First-principles data

At the r2SCAN molecular dynamics level, one impact of a neutral 5 eV H atom on amorphous SiO2 with 4.1 Si-CH3 per nm² (incident along the normal, aimed at a point 0.1 Å from the highest Si atom, on a line that passes 1.28 Å from H 1.7 Å above the top and 1.40 Å from C 0.8 Å above the top, slab at 0 K, depths below the host's highest atom, negative above it) (remark: one trajectory, not a mean; a learned potential made the glass) shows a projectile depth in the 13.6 fs snapshot of -0.66 angstrom, a projectile depth in the 14.1 fs snapshot of -0.66 angstrom, a projectile depth in the 16.9 fs snapshot of -1.06 angstrom, a projectile depth in the 19.2 fs snapshot of -1.52 angstrom and a projectile depth in the 21.4 fs snapshot of -1.98 angstrom.

At the r2SCAN molecular dynamics level, one impact of a neutral 25 eV Xe atom on fluorinated monoclinic HfO2(-111), with 18.3 F per nm² (incident along the normal, aimed at a point 0.1 Å from the highest Hf atom, on a line that passes 0.54 Å from F 1.8 Å above the top and 0.10 Å from Hf at the top, slab at 0 K, depths below the host's highest atom, negative above it) (remark: one trajectory, not a mean) shows a projectile depth in the 77.2 fs snapshot of -1.77 angstrom, a projectile depth in the 104.1 fs snapshot of -1.70 angstrom, a projectile depth in the 144.9 fs snapshot of -2.03 angstrom, a projectile depth in the 186.9 fs snapshot of -2.50 angstrom, a projectile depth in the 228 fs snapshot of -3.03 angstrom and a projectile depth in the 270 fs snapshot of -3.59 angstrom.

At the r2SCAN molecular dynamics level, one impact of a neutral 25 eV C atom on bare Si(100)-p(2×2) surface with asymmetric dimers (incident along the normal, aimed at a point 0.1 Å from the highest Si atom, on a line that passes 0.10 Å from Si at the top and 1.82 Å from Si 1.4 Å below the top, slab at 0 K, depths below the host's highest atom, negative above it) (remark: one trajectory, not a mean) shows a projectile depth in the 0.4 fs snapshot of -3.51 angstrom, a projectile depth in the 3.6 fs snapshot of -2.88 angstrom, a projectile depth in the 6.6 fs snapshot of -2.25 angstrom, a projectile depth in the 9.6 fs snapshot of -1.62 angstrom, a projectile depth in the 13.2 fs snapshot of -1.03 angstrom and a projectile depth in the 15.1 fs snapshot of -1.02 angstrom.